Calculated properties

According to PBE0-D3(BJ), the gas-phase reaction WMe6 + NH3 → WMe5(NH2) + CH4 (remark: not checked against measurements; the barrier from the reactants' complex may be much higher) has an apparent enthalpy barrier of the single step at 298 K, relative to infinitely separated reactants of 58.5 kJ mol⁻¹ and an entropy change from separated reactants to the transition state of one step (298 K, 1 bar) of -170 J/(mol K).
At the ωB97M-V//PBE0-D3(BJ) level, the gas-phase reaction TiBr4 + H2O → TiBr3(OH) + HBr (remark: not checked against measurements; the barrier from the reactants' complex may be much higher) shows an apparent enthalpy barrier of the single step at 298 K, relative to infinitely separated reactants of 43.3 kJ mol⁻¹, an apparent Gibbs free energy barrier of the single step at 298 K and 1 bar, relative to infinitely separated reactants of 80 kJ mol⁻¹, an apparent Gibbs free energy barrier of the single step at 500 K and 1 bar, relative to infinitely separated reactants of 107 kJ mol⁻¹ and an apparent Gibbs free energy barrier of the single step at 700 K and 1 bar, relative to infinitely separated reactants of 133 kJ mol⁻¹.
According to ωB97M(2)//PBE0-D3(BJ), the gas-phase reaction Zn(OEt)2 + HF → ZnF(OEt) + EtOH (remark: not checked against measurements; the saddle lies below the separated products; the reactants first form a complex; the barrier from the reactants' complex may be much higher) has an apparent enthalpy barrier of the single step at 298 K, relative to infinitely separated reactants of -46.0 kJ mol⁻¹.
According to rev-vdW-DF2//PBE0-D3(BJ), the gas-phase reaction Al(CH3)ClI → AlCl + CH3I (remark: the same calculation in ωB97M-V missed its lab check on main-group barriers) has an enthalpy barrier at 298 K for one step of 338.6 kJ mol⁻¹.
According to CCSD(T)//PBE0-D3(BJ), the gas-phase reaction Si2Cl6 + NH3 → SiCl3(NH2) + SiHCl3 (remark: not checked against measurements; the barrier from the reactants' complex may be much higher) has an apparent enthalpy barrier of the single step at 298 K, relative to infinitely separated reactants of 138.3 kJ mol⁻¹.
At the r2SCAN-D4//PBE0-D3(BJ) level, the gas-phase reaction Ni(acac)2 → Ni(acac)(CH3) + CH3C(O)CHCO (acac: acetylacetonate) (remark: the same calculation in ωB97M-V missed its lab check on main-group barriers; the saddle lies below the separated products; the program warned about an electronic state; a ground state's spin is unsure; a bond opens before this saddle, over an unknown barrier; the products need a change of spin) shows an enthalpy barrier at 298 K for one step of 168.0 kJ mol⁻¹.
At the r2SCAN-D4//ωB97X-D3(BJ) level, the gas-phase formation of NbClI₄ and HI from NbI₅ and HCl by protonolysis (remark: the same calculation in ωB97M-V missed its lab check on activation energies) shows a ΔH‡(298 K) relative to separated reactants on the singlet surface of 9.1 kJ mol⁻¹.
According to RPBE//PBE0-D3(BJ), the gas-phase reaction AlH(CH3)F → AlF + CH4 (remark: the same calculation in ωB97M-V missed its lab check on main-group barriers) has an enthalpy barrier at 298 K for one step of 307.4 kJ mol⁻¹.
According to ωB97M-V, the gas-phase reaction TiEt4 + HF → TiEt3F + C2H6 (remark: not checked against measurements; the reactants first form a complex; the barrier from the reactants' complex may be much higher) has an apparent enthalpy barrier of the single step at 298 K, relative to infinitely separated reactants of -13.1 kJ mol⁻¹, an apparent Gibbs free energy barrier of the single step at 298 K and 1 bar, relative to infinitely separated reactants of 36 kJ mol⁻¹, an apparent Gibbs free energy barrier of the single step at 500 K and 1 bar, relative to infinitely separated reactants of 68 kJ mol⁻¹, an apparent Gibbs free energy barrier of the single step at 700 K and 1 bar, relative to infinitely separated reactants of 100 kJ mol⁻¹ and an entropy change from separated reactants to the transition state of one step (298 K, 1 bar) of -164 J/(mol K).
According to PW6B95-D3(BJ)//ωB97X-D3(BJ), the bimolecular gas-phase addition step NH₃ + OsO₄ → OsO₃(NH₂)(OH) (remark: not checked against measurements) has a ΔH‡(298 K) relative to separated reactants on the singlet surface of 123.2 kJ mol⁻¹.
At the CCSD(T)//ωB97X-D3(BJ) level, the ligand-exchange pathway from TiF₄ + SiCl₄ to TiClF₃ + SiCl₃F in the gas phase (remark: not checked against measurements; its basis overbinds saddles with such heavy atoms, so the barrier is probably too low) shows a ΔH‡(298 K) relative to separated reactants on the singlet surface of 74.5 kJ mol⁻¹.
At the CCSD(T)//ωB97X-D3(BJ) level, the gas-phase abstraction SiF4 + CH3 → SiF3 + CH3F (remark: the same calculation in ωB97M-V missed its lab check on activation energies) shows an enthalpy barrier at 298 K with respect to the free reactants on the doublet potential energy surface of 302.4 kJ mol⁻¹.
According to ωB97M(2)//PBE0-D3(BJ), the gas-phase reaction Si(CH3)3(N(C(CH3)(NCH3))(CH3)) → CH3NC(CH3)NCH2 + SiH(CH3)3 (remark: the same calculation in ωB97M-V missed its lab check on main-group barriers) has an enthalpy barrier at 298 K for one step of 308.4 kJ mol⁻¹.
At the ωB97M(2)//PBE0-D3(BJ) level, the gas-phase reaction AlMe2(NHiPr) → AlHMe2 + HN=CMe2 (remark: not checked against measurements; the saddle lies below the separated products) shows a one-step enthalpic barrier at 298 K of 139.0 kJ mol⁻¹.
According to r2SCAN-D4//ωB97X-D3(BJ), the gas-phase reaction CH3C(O)OH + Si(NH2)4 → NH3 + Si(NH2)3(OC(O)(CH3)) (second reactant: a molecular model of an amino group; surface modeled: silicon nitride) (remark: not checked against measurements) has a ΔH‡(298 K) relative to separated reactants on the singlet surface of -28.8 kJ mol⁻¹.
According to PBE0-D3(BJ), the gas-phase reaction Mo(EtCp)(CO)2(NO) + H2 → MoH(CO)2(NO) + EtCpH (remark: not checked against measurements; the saddle lies below the separated products; oxidative addition wasn't searched) has an apparent enthalpy barrier of the single step at 298 K, relative to infinitely separated reactants of 225.5 kJ mol⁻¹ and an entropy change from separated reactants to the transition state of one step (298 K, 1 bar) of -108 J/(mol K).